DFT results

| crystal | space group | system | theory | result |
|---|---|---|---|---|
| MnAt2 | C2/m | neutral Li interstitial, 36-atom cell, At-rich | BEEF-vdW | ΔEf -0.36 eV |
| MnAsSe (001) surface | P21/c | 8.0 Å slab | HISS | largest atomic spin magnetic moment 3.962 μB |